DFT results

crystal; symmetry; functional; result
MgZrPdAg; F-43m; r²SCAN; "elastic tensor component C44 42.23 GPa; Poisson's ratio νH in the Hill approximation 0.370; vL (polycrystal) 4.596 km s⁻¹; transverse wave speed cT in a polycrystalline solid 2.090 km s⁻¹; ΘD (elastic) 267.2 K"
BaLi2O2; P-3m1; MACE-MPA-0 (machine-learned potential); "elastic tensor component C44 39.70 GPa; Poisson's ratio νH in the Hill approximation 0.303; vL (polycrystal) 4.851 km s⁻¹; transverse wave speed cT in a polycrystalline solid 2.580 km s⁻¹; ΘD (elastic) 355.3 K"
LiScBa2O4; P4/mmm; MACE-MPA-0 (machine-learned potential); "elastic tensor component C44 11.38 GPa; Poisson's ratio νH in the Hill approximation 0.325"
TaTi2N3; P31m; PET-OMAD-S (machine-learned potential); "elastic tensor component C44 50.05 GPa; Poisson's ratio νH in the Hill approximation 0.368; vL (polycrystal) 6.418 km s⁻¹; transverse wave speed cT in a polycrystalline solid 2.931 km s⁻¹; ΘD (elastic) 427.4 K"
RuNiLaGe2; I-4m2; MACE-MPA-0 (machine-learned potential); "elastic tensor component C44 57.43 GPa; Poisson's ratio νH in the Hill approximation 0.287; vL (polycrystal) 4.260 km s⁻¹; transverse wave speed cT in a polycrystalline solid 2.330 km s⁻¹; ΘD (elastic) 293.3 K"
Cd5Se4Te; R3m; Stillinger-Weber (force field); "elastic tensor component C44 25.96 GPa; Poisson's ratio νH in the Hill approximation 0.268; vL (polycrystal) 3.876 km s⁻¹; transverse wave speed cT in a polycrystalline solid 2.183 km s⁻¹; ΘD (elastic) 235.7 K"
Nb2MgB6; P6/mmm; PET-OMAD-S (machine-learned potential); "elastic tensor component C44 187.1 GPa; Poisson's ratio νH in the Hill approximation 0.176; vL (polycrystal) 9.148 km s⁻¹; transverse wave speed cT in a polycrystalline solid 5.734 km s⁻¹; ΘD (elastic) 899.5 K"
SnCuPdSc; F-43m; HSE; "elastic tensor component C44 69.66 GPa; Poisson's ratio νH in the Hill approximation 0.366"
In4B2As3Sb3; P3m1; PET-MAD-S 1.6 (machine-learned potential); "elastic tensor component C44 22.51 GPa; Poisson's ratio νH in the Hill approximation 0.344; Vickers hardness HV from an empirical formula 2.790 GPa; vL (polycrystal) 3.711 km s⁻¹; transverse wave speed cT in a polycrystalline solid 1.809 km s⁻¹; ΘD (elastic) 203.6 K"
PbCd2SSe2; P3m1; MACE-MPA-0 (machine-learned potential); "elastic tensor component C44 22.45 GPa; Poisson's ratio νH in the Hill approximation 0.330; vL (polycrystal) 3.387 km s⁻¹; transverse wave speed cT in a polycrystalline solid 1.708 km s⁻¹; ΘD (elastic) 195.7 K"
RhIr; P-6m2; PET-OMAD-S (machine-learned potential); "elastic tensor component C44 122.1 GPa; Poisson's ratio νH in the Hill approximation 0.294; vL (polycrystal) 5.523 km s⁻¹; transverse wave speed cT in a polycrystalline solid 2.985 km s⁻¹; ΘD (elastic) 413.9 K"
Mn2La4Ca2ON; I4/mmm; PET-OMat-S (machine-learned potential); "elastic tensor component C44 36.85 GPa; Poisson's ratio νH in the Hill approximation 0.267; vL (polycrystal) 4.276 km s⁻¹; transverse wave speed cT in a polycrystalline solid 2.410 km s⁻¹; ΘD (elastic) 270.1 K"
ordered HgS0.375Se0.625; R3m; GGA-PBEsol; "elastic tensor component C44 12.67 GPa; Poisson's ratio νH in the Hill approximation 0.376; vL (polycrystal) 3.055 km s⁻¹; transverse wave speed cT in a polycrystalline solid 1.363 km s⁻¹; ΘD (elastic) 151.7 K"
ordered Cs0.5K0.5InPb; P4mm; GGA-PBEsol; "elastic tensor component C44 5.35 GPa; Poisson's ratio νH in the Hill approximation 0.280; vL (polycrystal) 2.077 km s⁻¹; transverse wave speed cT in a polycrystalline solid 1.148 km s⁻¹; ΘD (elastic) 114.4 K"
Zn2Cu2MgSr; P-3m1; PET-OMat-S (machine-learned potential); "elastic tensor component C44 20.36 GPa; Poisson's ratio νH in the Hill approximation 0.282; vL (polycrystal) 4.116 km s⁻¹; transverse wave speed cT in a polycrystalline solid 2.267 km s⁻¹; ΘD (elastic) 277.8 K"
Mg5Se4Te; R3m; SevenNet-0 (machine-learned potential); "elastic tensor component C44 14.36 GPa; Poisson's ratio νH in the Hill approximation 0.324; vL (polycrystal) 4.446 km s⁻¹; transverse wave speed cT in a polycrystalline solid 2.269 km s⁻¹; ΘD (elastic) 248.4 K"
ordered PbSn2Se2.5Te0.5; P3m1; MACE-MPA-0 (machine-learned potential); "elastic tensor component C44 29.18 GPa; Poisson's ratio νH in the Hill approximation 0.301; vL (polycrystal) 3.178 km s⁻¹; transverse wave speed cT in a polycrystalline solid 1.695 km s⁻¹; ΘD (elastic) 182.8 K"
Al2GaPSb2; P3m1; GGA-PBEsol; "elastic tensor component C44 29.47 GPa; Poisson's ratio νH in the Hill approximation 0.268; Vickers hardness HV from an empirical formula 5.018 GPa; vL (polycrystal) 4.967 km s⁻¹; transverse wave speed cT in a polycrystalline solid 2.796 km s⁻¹; ΘD (elastic) 312.9 K"
ordered Zn0.4Cd0.6S0.6Se0.4; R3m; MACE-MPA-0 (machine-learned potential); "elastic tensor component C44 13.33 GPa; Poisson's ratio νH in the Hill approximation 0.345; vL (polycrystal) 3.870 km s⁻¹; transverse wave speed cT in a polycrystalline solid 1.882 km s⁻¹; ΘD (elastic) 214.7 K"
MoWHfTa; F-43m; r²SCAN; "elastic tensor component C44 58.24 GPa; Poisson's ratio νH in the Hill approximation 0.367; vL (polycrystal) 4.395 km s⁻¹; transverse wave speed cT in a polycrystalline solid 2.017 km s⁻¹; ΘD (elastic) 261.1 K"
Mg2HgZn3Te6; P3m1; PET-OMat-S (machine-learned potential); "elastic tensor component C44 13.23 GPa; Poisson's ratio νH in the Hill approximation 0.318; vL (polycrystal) 3.333 km s⁻¹; transverse wave speed cT in a polycrystalline solid 1.721 km s⁻¹; ΘD (elastic) 179.9 K"
SnCdMgS3; P3m1; PET-OMat-S (machine-learned potential); "elastic tensor component C44 29.91 GPa; Poisson's ratio νH in the Hill approximation 0.301; vL (polycrystal) 4.751 km s⁻¹; transverse wave speed cT in a polycrystalline solid 2.536 km s⁻¹; ΘD (elastic) 304.2 K"
Ca6ZrS8; Fm-3m; GGA-PBEsol; "elastic tensor component C44 30.09 GPa; Poisson's ratio νH in the Hill approximation 0.227; vL (polycrystal) 6.076 km s⁻¹; transverse wave speed cT in a polycrystalline solid 3.610 km s⁻¹; ΘD (elastic) 416.6 K"
HgCd5S3Se3; P3m1; PET-OMat-S+D3(BJ) (machine-learned potential); "elastic tensor component C44 12.49 GPa; Poisson's ratio νH in the Hill approximation 0.375; vL (polycrystal) 3.597 km s⁻¹; transverse wave speed cT in a polycrystalline solid 1.611 km s⁻¹; ΘD (elastic) 180.2 K"
Ga3AgP2Se2; P-4m2; PET-OMAD-S (machine-learned potential); "elastic tensor component C44 35.83 GPa; Poisson's ratio νH in the Hill approximation 0.307; vL (polycrystal) 4.598 km s⁻¹; transverse wave speed cT in a polycrystalline solid 2.428 km s⁻¹; ΘD (elastic) 287.8 K"
B7N4As3; I-4m2; PET-OMat-S (machine-learned potential); "elastic tensor component C44 161.8 GPa; Poisson's ratio νH in the Hill approximation 0.218; Vickers hardness HV from an empirical formula 22.86 GPa; vL (polycrystal) 9.447 km s⁻¹; transverse wave speed cT in a polycrystalline solid 5.673 km s⁻¹; ΘD (elastic) 898.6 K"
Mn2AlPb; I4mm; PET-OMat-S (machine-learned potential); "elastic tensor component C44 28.95 GPa; Poisson's ratio νH in the Hill approximation 0.137; vL (polycrystal) 3.643 km s⁻¹; transverse wave speed cT in a polycrystalline solid 2.363 km s⁻¹; ΘD (elastic) 298.7 K"
AlPd2ScSr; I-4m2; MACE-MPA-0 (machine-learned potential); "elastic tensor component C44 25.92 GPa; Poisson's ratio νH in the Hill approximation 0.315; vL (polycrystal) 4.010 km s⁻¹; transverse wave speed cT in a polycrystalline solid 2.084 km s⁻¹; ΘD (elastic) 247.6 K"
GaW2P; P4mm; PET-OMAD-S (machine-learned potential); "elastic tensor component C44 168.0 GPa; Poisson's ratio νH in the Hill approximation 0.246; vL (polycrystal) 5.124 km s⁻¹; transverse wave speed cT in a polycrystalline solid 2.973 km s⁻¹; ΘD (elastic) 404.2 K"
ordered Mg0.5Hg0.25Zn0.25Te; P3m1; PET-OMat-S (machine-learned potential); "elastic tensor component C44 11.61 GPa; Poisson's ratio νH in the Hill approximation 0.329; vL (polycrystal) 3.253 km s⁻¹; transverse wave speed cT in a polycrystalline solid 1.641 km s⁻¹; ΘD (elastic) 169.4 K"
PtBaTe; I4_1md; PET-OMat-S (machine-learned potential); "elastic tensor component C44 18.77 GPa; Poisson's ratio νH in the Hill approximation 0.321; vL (polycrystal) 3.189 km s⁻¹; transverse wave speed cT in a polycrystalline solid 1.637 km s⁻¹; ΘD (elastic) 175.8 K"
ThNa2Cl6; P-31m; PET-OMat-S+D3(BJ) (machine-learned potential); "elastic tensor component C44 4.50 GPa; maximum zone-centre phonon frequency ω_max of the modelled cell 287.5 cm⁻¹; Poisson's ratio νH in the Hill approximation 0.272"